Calculated properties

compound; symmetry; case; method; remark; result
monoclinic HfO2; -; N–Ta complex (N_O–Ta_Hf), O site with 3 Hf ligands, mean bond length 2.08 Å, net spin moment 0 μB when the charge is +2 and 1 μB when it is +1; r2SCAN meta-GGA; "one charge is never the lowest (negative U); such values missed their lab check"; Franck–Condon energy E_FC in final charge state +1, from the ground-state geometry of initial charge state +2 3.71 eV
corundum (Al2O3); -; vanadium substituting for Al, charge -1, spin 3/2, about C3 symmetry, nucleus: Al with 6 O at 1.84 to 2.01 Å, 2.78 Å from the atom with the most spin, mean of 3 alike; DD-PBE0 on HSE06 geometries; the isotropic part lacks core polarization; "a_iso(²⁷Al) 1.01 MHz; ²⁷Al dipolar hyperfine coupling b (A_∥ = a_iso + 2b) 0.83 MHz"
Ru(0001)-(2×2) with 0.25 ML of O in hcp sites; -; "C atom (in C8H20N2Si; bonded to 3 H and C; one of 4 alike) of reacted SiH2(NEt2)2 (split into C8H20N2Si (on O and Ru) and 2 × H (on Ru)), areal coverage of 0.57 per square nanometer"; r2SCAN ΔSCF on r2SCAN+rVV10 geometries; "its lab check passed, but had no case like this; other products may be lower"; C 1s core-level binding energy relative to E_F (calibrated against one experimental peak) 284.78 eV
zirconium boride ZrB2; P6/mmm; K substituting for Zr (K_Zr), rich limits from the elemental reference phases or the onset of spontaneous vacancy formation, neglecting secondary compound phases; optB86b-vdW on r2SCAN geometries; "not checked against measurements; may not be converged with the cell's size"; "heat of solution of bulk potassium at the Zr-rich limit 7.01 eV; heat of solution of bulk potassium at the B-rich limit 3.85 eV"
aqueous conversion of [Co(C7H3NO4)(H2O)3] (octahedral, quartet, ligand bound by 2 carboxyl O and 1 ring N) to [Co(C7H3NO4)(H2O)4] (octahedral, quartet, ligand bound by 1 carboxyl O and 1 ring N); -; "balanced by liquid water; ligand, in any protonation state: dipicolinate"; ωB97M-V/SMD//B3LYP-D4 with 12 explicit outer waters and a learned potential's vibrations; "not checked against measurements; unsure by about 10 kJ/mol"; standard ΔG at 25 °C 10.0 kJ mol⁻¹
Al; Fm-3m; randomly placed Co atoms on Al sites, 12.0 per 100 lattice sites, begun with parallel moments; GGA-PBEsol; -; "typical spacing from one cobalt atom to the closest other cobalt atom 3.07 Å; typical nearest-neighbor distance from Co to Al 2.54 Å; typical spacing from one aluminum atom to the closest other aluminum atom 2.67 Å"
unpassivated (010) face of β-Ga2O3; -; ordered monolayer of the alcohol C12H26O (R-OH → RO* + H*, R = dodecyl, H* on a surface anion); BEEF-vdW on rev-vdW-DF2 geometries; "not checked against measurements; the uncoated surface has a lower, rebuilt form; a small difference, which magnifies errors"; reaction energy per additional molecule as coverage goes from 2.91 to 4.37 nm⁻² (negative if favourable) -1.7 eV
the product complex of the gas-phase ligand exchange Ir(acac)3 + BH3 → IrH(acac)2 + BH2OC(CH3)(CHC(CH3)(O)); -; "singlet; acac: acetylacetonate"; PW6B95-D3(BJ)//ωB97X-D3(BJ); not checked against measurements; ΔH_298 with respect to the isolated reactants -152.4 kJ mol⁻¹